Simulation summary

indium zinc oxide (amorphous, 1 In per 3 Zn), O atom (bonded to 4 Zn; 3.84 Å from the defect) at an O vacancy with one H 2.4 Å away (charge -1; as H on metal; the missing O was bonded to 1 In and 3 Zn; the metals nearest to the vacant site are In at 1.7 Å, Zn at 1.8 Å, Zn at 2.0 Å, Zn at 2.3 Å and In at 3.3 Å) by LAK on r²SCAN geometries (remark: such values missed their lab check; a learned potential made the glass; it may ionize in a larger cell; metals trap two of the electrons, and in HSE06 such forms are almost never as stable as charge +1) → NQCC C_Q for ¹⁷O 3.48 MHz
amorphous Ga-Zn oxide (Ga:Zn = 2:1), O atom (bonded to 3 Ga; 2.80 Å from the defect) at an O vacancy (charge +2; the missing O was bonded to 2 Ga and 1 Zn; nearest metals Zn at 2.2 Å, Ga at 2.9 Å, Ga at 3.4 Å, Ga at 3.4 Å and Zn at 3.4 Å) by r2SCAN meta-GGA (remark: such values missed their lab check; a learned potential made the glass; includes a lasting rearrangement of the glass) → NQCC C_Q for ¹⁷O 5.54 MHz, electric-field-gradient (EFG) asymmetry η 0.26
amorphous In-Zn oxide (In:Zn = 1:2), O atom (bonded to 2 In and 1 Zn; to 3 In and 1 Zn without the defect; 3.18 Å from the defect) at interstitial H (charge -1; as a hydroxyl; nearest metals Zn at 2.4 Å, Zn at 2.5 Å, In at 2.9 Å, Zn at 3.0 Å and In at 3.1 Å) by LAK on r²SCAN geometries (remark: such values missed their lab check; a learned potential made the glass; it may ionize in a larger cell; metals trap two of the electrons, and in HSE06 such forms are almost never as stable as charge +1; includes a lasting rearrangement of the glass) → NQCC C_Q for ¹⁷O 2.39 MHz
amorphous In-Ga-Zn oxide (In:Ga:Zn = 1:2:1), O atom (bonded to 2 In and 2 Zn at 2.00 to 2.26 Å), defect-free, quenched sample 7 by r2SCAN meta-GGA (remark: such values missed their lab check; a learned potential made the glass) → NQCC C_Q for ¹⁷O -2.50 MHz, electric-field-gradient (EFG) asymmetry η 0.39
non-crystalline InGaZnO$_{4}$, O atom (bonded to 2 In, 1 Ga and 1 Zn; 3.43 Å from the defect) at an O vacancy with one H 4.0 Å away (charge -1; as H on metal; the missing O was bonded to 1 In, 1 Ga and 1 Zn; the metals nearest to the vacant site are Ga at 1.4 Å, In at 1.7 Å, Zn at 2.2 Å, Zn at 3.3 Å and In at 3.5 Å) by HSE06 on r²SCAN geometries (remark: such values missed their lab check; a learned potential made the glass; metals trap two of the electrons, and in HSE06 such forms are almost never as stable as charge +1) → NQCC C_Q for ¹⁷O 3.78 MHz
indium gallium oxide (amorphous, 1 In per 2 Ga), O atom (bonded to 2 In and 1 Ga at 1.86 to 2.10 Å), defect-free, melt-quenched sample 3 by HSE06 on r²SCAN geometries (remark: such values missed their lab check; a learned potential made the glass) → NQCC C_Q for ¹⁷O 6.32 MHz
amorphous indium gallium zinc oxide with an atomic ratio of In:Ga:Zn = 4:1:1, O atom (bonded to 4 In; 3.49 Å from the defect) at interstitial H (charge -1; as a hydroxyl; nearest metals Zn at 2.5 Å, In at 2.5 Å, In at 2.7 Å, In at 2.8 Å and In at 3.0 Å) by r2SCAN meta-GGA (remark: such values missed their lab check; a learned potential made the glass; metals trap two of the electrons, and in HSE06 such forms are almost never as stable as charge +1; includes a lasting rearrangement of the glass) → NQCC C_Q for ¹⁷O 2.96 MHz, electric-field-gradient (EFG) asymmetry η 0.08
gallium zinc oxide (amorphous, 5 Ga per 1 Zn), O atom (bonded to 3 Ga; 2.79 Å from the defect) at interstitial H (charge -1; as a hydroxyl; nearest metals Zn at 2.2 Å, Ga at 2.6 Å, Ga at 2.7 Å, Ga at 2.8 Å and Ga at 2.9 Å) by HSE06 on r²SCAN geometries (remark: such values missed their lab check; a learned potential made the glass; metals trap two of the electrons; includes a lasting rearrangement of the glass) → NQCC C_Q for ¹⁷O 4.86 MHz
amorphous indium gallium zinc oxide with an atomic ratio of In:Ga:Zn = 2:3:1, O atom (bonded to 3 In and 1 Ga; 3.80 Å from the defect) at interstitial H (charge -1; as H on metal; nearest metals In at 1.8 Å, Ga at 1.9 Å, In at 2.5 Å, Zn at 2.6 Å and In at 3.2 Å) by LAK on r²SCAN geometries (remark: such values missed their lab check; a learned potential made the glass; usually not the lowest form at this charge) → NQCC C_Q for ¹⁷O 2.50 MHz
amorphous indium gallium zinc oxide with an atomic ratio of In:Ga:Zn = 3:1:1, O atom (bonded to 1 In and 2 Ga; 3.64 Å from the defect) at interstitial H (charge -1; as a hydroxyl; nearest metals Ga at 2.4 Å, Ga at 2.4 Å, In at 3.0 Å, In at 3.0 Å and Zn at 3.3 Å) by HSE06 on r²SCAN geometries (remark: such values missed their lab check; a learned potential made the glass; metals trap two of the electrons, and in HSE06 such forms are almost never as stable as charge +1; includes a lasting rearrangement of the glass) → NQCC C_Q for ¹⁷O 6.00 MHz
indium gallium oxide (amorphous, 3 In per 1 Ga), O atom (bonded to 3 In and 1 Ga; 3.00 Å from the defect) at an O vacancy with one H 2.6 Å away (charge -1; as H on metal; the missing O was bonded to 3 In; the metals nearest to the vacant site are In at 1.6 Å, In at 2.2 Å, In at 2.5 Å, In at 2.8 Å and Ga at 3.0 Å) by LAK on r²SCAN geometries (remark: such values missed their lab check; a learned potential made the glass; it may ionize in a larger cell; metals trap two of the electrons, and in HSE06 such forms are almost never as stable as charge +1) → NQCC C_Q for ¹⁷O 2.18 MHz
indium gallium oxide (amorphous, 1 In per 1 Ga), O atom (bonded to 2 In and 1 Ga; 3.78 Å from the defect) at interstitial H (charge -1; as a hydroxyl; nearest metals Ga at 2.3 Å, Ga at 2.6 Å, In at 2.6 Å, Ga at 2.6 Å and In at 2.7 Å) by r2SCAN meta-GGA (remark: such values missed their lab check; a learned potential made the glass; metals trap two of the electrons, and in HSE06 such forms are almost never as stable as charge +1; includes a lasting rearrangement of the glass) → NQCC C_Q for ¹⁷O 5.10 MHz, electric-field-gradient (EFG) asymmetry η 0.34
indium zinc oxide (amorphous, 2 In per 1 Zn), O atom (bonded to 4 In at 2.05 to 2.29 Å), defect-free, melt-quenched sample 3 by HSE06 on r²SCAN geometries (remark: such values missed their lab check; a learned potential made the glass) → NQCC C_Q for ¹⁷O -2.88 MHz
amorphous indium gallium zinc oxide with an atomic ratio of In:Ga:Zn = 1:1:2, O atom (bonded to 1 Ga and 2 Zn; 3.31 Å from the defect) at an O vacancy (charge +2; the missing O was bonded to 2 Ga and 1 Zn; nearest metals Zn at 2.6 Å, Ga at 2.9 Å, Ga at 3.0 Å, Zn at 3.1 Å and Zn at 3.2 Å) by r2SCAN meta-GGA (remark: such values missed their lab check; a learned potential made the glass; includes a lasting rearrangement of the glass) → NQCC C_Q for ¹⁷O 4.37 MHz, electric-field-gradient (EFG) asymmetry η 0.45
amorphous indium gallium zinc oxide with an atomic ratio of In:Ga:Zn = 1:4:1, O atom (bonded to 1 In and 2 Ga; 2.93 Å from the defect) at an O vacancy holding two H (charge +2; as one H on metal and a hydroxyl; the missing O was bonded to 1 In, 1 Ga and 1 Zn; nearest metals Ga at 2.0 Å, In at 2.2 Å, Zn at 2.2 Å, Ga at 3.2 Å and Ga at 3.8 Å) by HSE06 on r²SCAN geometries (remark: such values missed their lab check; a learned potential made the glass) → NQCC C_Q for ¹⁷O 6.08 MHz
amorphous In-Zn oxide (In:Zn = 5:1), O atom (bonded to 2 In and 2 Zn at 1.94 to 2.20 Å), defect-free, quenched sample 5 by HSE06 on r²SCAN geometries (remark: such values missed their lab check; a learned potential made the glass; the sign means little, as η is near 1) → NQCC C_Q for ¹⁷O -1.19 MHz
indium zinc oxide (amorphous, 1 In per 5 Zn), O atom (bonded to 4 Zn at 1.90 to 2.07 Å), defect-free, melt-quenched sample 3 by HSE06 on r²SCAN geometries (remark: such values missed their lab check; a learned potential made the glass) → NQCC C_Q for ¹⁷O 1.50 MHz
amorphous indium gallium zinc oxide with an atomic ratio of In:Ga:Zn = 1:3:6, O atom (bonded to 3 Ga; 3.18 Å from the defect) at an O vacancy (charge +2; the missing O was bonded to 1 Ga and 2 Zn; nearest metals Zn at 1.8 Å, Ga at 2.4 Å, Zn at 2.5 Å, Zn at 2.7 Å and Ga at 2.8 Å) by LAK on r²SCAN geometries (remark: such values missed their lab check; a learned potential made the glass; includes a lasting rearrangement of the glass) → NQCC C_Q for ¹⁷O 5.04 MHz
gallium zinc oxide (amorphous, 1 Ga per 1 Zn), O atom (bonded to 2 Ga and 1 Zn at 1.83 to 1.95 Å) (the lower in coupling of 2 such), defect-free, melt-quenched sample 3 by r2SCAN meta-GGA (remark: such values missed their lab check; a learned potential made the glass) → NQCC C_Q for ¹⁷O 4.00 MHz, electric-field-gradient (EFG) asymmetry η 0.56
amorphous indium gallium zinc oxide with an atomic ratio of In:Ga:Zn = 1:1:4, O atom (bonded to 1 Ga and 3 Zn at 1.93 to 2.07 Å), defect-free, melt-quenched sample 6 by r2SCAN meta-GGA (remark: such values missed their lab check; a learned potential made the glass) → NQCC C_Q for ¹⁷O 1.67 MHz, electric-field-gradient (EFG) asymmetry η 0.58
indium gallium oxide (amorphous, 2 In per 1 Ga), O atom (bonded to 4 In; 2.38 Å from the defect) at an O vacancy (charge +2; the missing O was bonded to 4 In; nearest metals In at 2.1 Å, In at 2.2 Å, In at 2.4 Å, In at 2.7 Å and In at 3.2 Å) by LAK on r²SCAN geometries (remark: such values missed their lab check; a learned potential made the glass) → NQCC C_Q for ¹⁷O 1.67 MHz
gallium zinc oxide (amorphous, 1 Ga per 5 Zn), O atom (bonded to 1 Ga and 3 Zn; 2.92 Å from the defect) at interstitial H (charge +1; as a hydroxyl; nearest metals Ga at 2.4 Å, Zn at 2.4 Å, Zn at 2.5 Å, Ga at 2.6 Å and Zn at 2.7 Å) by HSE06 on r²SCAN geometries (remark: such values missed their lab check; a learned potential made the glass) → NQCC C_Q for ¹⁷O -2.32 MHz
amorphous indium gallium zinc oxide with an atomic ratio of In:Ga:Zn = 5:1:6, O atom (bonded to 2 In and 2 Zn; 3.69 Å from the defect) at an O vacancy holding one H (charge -1; as H on metal; the missing O was bonded to 3 In and 1 Ga; nearest metals In at 2.2 Å, In at 2.6 Å, Ga at 2.7 Å, In at 2.8 Å and In at 3.3 Å) by LAK on r²SCAN geometries (remark: such values missed their lab check; a learned potential made the glass; it may ionize in a larger cell; metals trap two of the electrons, and in HSE06 such forms are almost never as stable as charge +1) → NQCC C_Q for ¹⁷O 1.54 MHz
indium gallium oxide (amorphous, 1 In per 5 Ga), O atom (bonded to 3 Ga at 1.86 to 1.88 Å), defect-free, melt-quenched sample 8 by r2SCAN meta-GGA (remark: such values missed their lab check; a learned potential made the glass) → NQCC C_Q for ¹⁷O 5.29 MHz, electric-field-gradient (EFG) asymmetry η 0.70
amorphous In-Ga-Zn oxide (In:Ga:Zn = 2:1:3), O atom (bonded to 2 In, 1 Ga and 1 Zn; 3.93 Å from the defect) at interstitial H (charge +1; as a hydroxyl; nearest metals Zn at 2.4 Å, Zn at 2.4 Å, In at 2.5 Å, In at 2.6 Å and In at 2.7 Å) by r2SCAN meta-GGA (remark: such values missed their lab check; a learned potential made the glass) → NQCC C_Q for ¹⁷O -2.33 MHz, electric-field-gradient (EFG) asymmetry η 0.57
amorphous Ga2O3, O atom (bonded to 3 Ga at 1.86 to 1.95 Å) (the higher in coupling of 2 such), defect-free, quenched sample 6 by r2SCAN meta-GGA (remark: such values missed their lab check; a learned potential made the glass) → NQCC C_Q for ¹⁷O 6.11 MHz, electric-field-gradient (EFG) asymmetry η 0.54
amorphous indium gallium zinc oxide with an atomic ratio of In:Ga:Zn = 4:2:3, O atom (bonded to 1 In, 1 Ga and 2 Zn; 3.04 Å from the defect) at an O vacancy with one H 2.8 Å away (charge -1; as H on metal; the missing O was bonded to 3 In; the metals nearest to the vacant site are In at 1.9 Å, In at 2.0 Å, In at 2.5 Å, In at 3.1 Å and In at 3.2 Å) by HSE06 on r²SCAN geometries (remark: such values missed their lab check; a learned potential made the glass; metals trap two of the electrons, and in HSE06 such forms are almost never as stable as charge +1) → NQCC C_Q for ¹⁷O -2.76 MHz
amorphous indium gallium zinc oxide with an atomic ratio of In:Ga:Zn = 3:2:1, O atom (bonded to 1 In, 1 Ga and 2 Zn; to 1 Ga and 2 Zn without the defect; 2.47 Å from the defect) at an O vacancy holding two H (charge 0; as two H on metals; the missing O was bonded to 2 In, 1 Ga and 1 Zn; nearest metals Zn at 1.7 Å, Ga at 2.0 Å, In at 2.8 Å, In at 2.8 Å and In at 3.2 Å) by r2SCAN meta-GGA (remark: such values missed their lab check; a learned potential made the glass; includes a lasting rearrangement of the glass) → NQCC C_Q for ¹⁷O -2.57 MHz, electric-field-gradient (EFG) asymmetry η 0.51
amorphous indium gallium zinc oxide with an atomic ratio of In:Ga:Zn = 1:3:2, O atom (bonded to 2 Ga and 2 Zn; 3.50 Å from the defect) at an O vacancy (charge 0; the missing O was bonded to 1 In, 1 Ga and 2 Zn; nearest metals In at 1.5 Å, Zn at 1.8 Å, Ga at 2.0 Å, Zn at 2.5 Å and Ga at 3.6 Å) by HSE06 on r²SCAN geometries (remark: such values missed their lab check; a learned potential made the glass) → NQCC C_Q for ¹⁷O 1.78 MHz
amorphous Ga-Zn oxide (Ga:Zn = 1:2), O atom (bonded to 2 Ga and 2 Zn; 2.69 Å from the defect) at an O vacancy (charge +2; the missing O was bonded to 1 Ga and 3 Zn; nearest metals Zn at 2.1 Å, Ga at 2.3 Å, Zn at 2.5 Å, Zn at 2.7 Å and Zn at 2.9 Å) by HSE06 on r²SCAN geometries (remark: such values missed their lab check; a learned potential made the glass; includes a lasting rearrangement of the glass) → NQCC C_Q for ¹⁷O 1.80 MHz